Simulation summary

We ran DFT-PBEsol on HgMgTe4Zn2 (I-42m, #121) and found that its energy of mixing from MgZn3Te4 and MgHg3Te4 in the I-42m structure is 5.115 meV/atom.